DFT results

r²SCAN+rVV10 gives BuSH adsorbed on a free monolayer of MoS2 (coverage 0.72 per nm², intact) a shortest nonbonded distance from H of the adsorbed species to S of the substrate surface of 2.86 angstrom.